Simulation summary

Q: What does DFT-r2SCAN give for trigonal Al₂WO₆ in P3̄1m?
A: The Debye sound velocity is 5.85 km/s, the longitudinal sound velocity along the fastest direction is 9.48 km/s, the slowest speed of sound in any crystal direction is 4.74 km/s, the polycrystalline acoustic impedance is 58.8 MRayl and the κ_min (Cahill, 300 K) is 1.66 W m⁻¹ K⁻¹.

Q: What does DFT-r2SCAN give for monoclinic BaB₅O₇N in P2₁?
A: The Debye sound velocity is 6.35 km/s, the longitudinal sound velocity along the fastest direction is 9.67 km/s, the slowest speed of sound in any crystal direction is 5.40 km/s, the polycrystalline acoustic impedance is 41.8 MRayl and the κ_min (Cahill, 300 K) is 1.78 W m⁻¹ K⁻¹.